With rev-vdW-DF2, we obtain for Ir_Ru in RuAl(110) (Al/Ru-terminated, site depth 4.2 Å) a signed vertical distance of Ir above the clean slab's top atoms of -4.22 angstrom, an Ir offset from the lattice site of 0.01 angstrom, a shortest Ir–Al distance of 2.60 angstrom, a shortest Ir–Ru distance of 2.98 angstrom, a Bader charge on Ir of -2.42 e and a maximum host-atom displacement Δr_max of 0.02 angstrom.
With rev-vdW-DF2, we obtain for Ir in place of one Si atom in the top plane of the Si-terminated C49-TiSi2(021) surface (axes a < c < b) (remark: the real surface would probably be partly covered by its own adatoms) a signed vertical distance of Ir above the clean slab's top atoms of 0.01 angstrom, an Ir offset from the lattice site of 0.79 angstrom, a shortest Ir–Si distance of 2.41 angstrom, a shortest Ir–Ti distance of 2.46 angstrom, a Bader charge on Ir of -1.19 e and a maximum host-atom displacement Δr_max of 0.18 angstrom.